DFT results

* GaAl2AsSb2(11-20) [P3m1], 8.6 Å thick film: PET-OMat-S (machine-learned potential) specific surface energy 0.50 J m-2